1. SnCu2Zn3O6 (space group P31m): r2SCAN crystal density 5.959 g/cm3, average nearest-neighbor distance ⟨d_NN⟩ 1.956 Å, a-axis lattice constant 5.616 Å, c-axis lattice parameter 5.489 Å, ⟨d⟩ from the Sn site to its 4 NNs 1.989 Å
2. RuCuF₆ (space group P3̄1c): PBEsol polycrystalline shear modulus in the Voigt-Reuss-Hill approximation 20.13 GPa, Young's modulus E in the Hill approximation 51.26 GPa, elastic constant C11 58.85 GPa, elastic constant C12 17.54 GPa, elastic constant C13 27.58 GPa, elastic constant C33 85.81 GPa
3. V3AlN (space group Cmcm): PBEsol density of states N(E) averaged over approximately E_F ± 0.2 eV 0.847 states/eV per atom
4. Sr₂Ca₄SeTe₅ (space group C2/m), uniaxial [010] strain of -2%: PBEsol calculated smallest valence-to-conduction band gap at the same k-point 2.107 eV
5. LaScPtNiZn4 (space group Amm2): PBEsol formation enthalpy -0.5 eV/atom
6. KInI₃ (space group R3̄): N12 formation enthalpy -0.8 eV/atom
7. Y3GaSe4S2 (space group P1), +3.6% biaxial strain in the (001) plane: PBE0 calculated smallest valence-to-conduction band gap at the same k-point 3.228 eV
8. TlIH₆ (space group R3̄m): r2SCAN (remark: without LO-TO splitting) highest-frequency Γ mode without LO–TO splitting 2089 cm-1
9. Co3Pt5 (space group P4/mmm): PBEsol density of states N(E) averaged over approximately E_F ± 0.2 eV 0.993 states/eV per atom, near-E_F spin polarization -52.85 %, maximum site-projected spin moment 1.942 Bohr magnetons, element-resolved orbital moment for the most magnetic element 0.062 Bohr magnetons, polycrystalline shear modulus in the Voigt-Reuss-Hill approximation 118.3 GPa, Young's modulus E in the Hill approximation 308.3 GPa
10. BaCdMnZn₂As₂O₂ (space group I4mm): PBEsol density of states N(E) averaged over approximately E_F ± 0.2 eV 0.168 states/eV per atom, near-E_F spin polarization 25.31 %, maximum site-projected spin moment 3.924 Bohr magnetons
11. CaScAuSe3 (space group P21/m): r2SCAN average volume per atom 23 Å^3/atom
12. PbFCl-type GdOCl, uniaxial [001] strain of +3%: B3LYP magnetization M 2.3 μB per atom
13. Ga₄NAs₃ (space group Pmm2): PBEsol average volume per atom 19 Å^3/atom
14. monoclinic Cu₂SiS₃, biaxial ε_∥ = +3%, (001) plane: r2SCAN+D3(BJ)-ATM average electron effective mass 0.24 mₑ
15. RuMo₂Si₂ (space group C2/m): r2SCAN average volume per atom 14 Å^3/atom
16. Na₂ThSb₂ (space group P3̄m1), under +2.25% shear between [11̄00] and [112̄0]: HSE06 (remark: doubtful) average electron effective mass 0.55 mₑ